Simulation summary

Task: estimate the r2SCAN result for the point defect Ag$_{\mathrm{In}}$ in LaPtPdIn [R3m, #160] (substitution level 1/8).
Answer: N(E) within ~0.4 eV of E$_{F}$ 0.454 states/eV per atom

Q: What does r2SCAN give for AlInGa6As2Sb6 [Cm]?
A: The volume is 28.2 A^3/atom.

Q: What does LDA give for the neutral point defect V$_{\mathrm{O}}$ (next to 1 Zr) in La$_{6}$ZrO$_{12}$ [R$\bar{3}$, #148] (supercell of 38 atoms)?
A: The N(E) within ~0.4 eV of E$_{F}$ is 0.840 states/eV per atom.

Q: What does LDA give for the point defect Ga$_{\mathrm{Hg}}$ in MgCd$_{2}$HgTe$_{4}$ [I$\bar{4}$2m, #121] (substitution level 1/4) (remark: doubtful)?
A: The net spin magnetic moment per cell is 0.488 Bohr magnetons and the maximum site-projected spin moment is 0.082 Bohr magnetons.

Task: estimate the r2SCAN result for CuGePSe [R3m, #160].
Answer: volume 20.3 A^3/atom

Task: estimate the r²SCAN+D3(BJ) result for Be substituting for Ag in AgC4N3 [Ima2] (1 in 4).
Answer: net spin magnetic moment per cell 1 Bohr magnetons and maximum site-projected spin moment 0.073 Bohr magnetons

Task: estimate the AM05 result for the point defect In$_{\mathrm{Zn}}$ (site 2 of 2) in CdHgZnS$_{3}$ [Pmm2, #25] (substitution level 1/4) (remark: doubtful: it includes the strain energy of another functional's geometry).
Answer: substitution energy E$_{sub}$ 0.98 eV

Task: estimate the PBEsol result for the neutral point defect Co$_{\mathrm{Cr}}$ in CrCo$_{7}$ [Fm$\bar{3}$m, #225] (supercell of 32 atoms) (remark: doubtful).
Answer: mean outward relaxation of the nearest neighbours around the defect -0.001 angstrom and maximum host-atom displacement Δr$_{max}$ 0.003 angstrom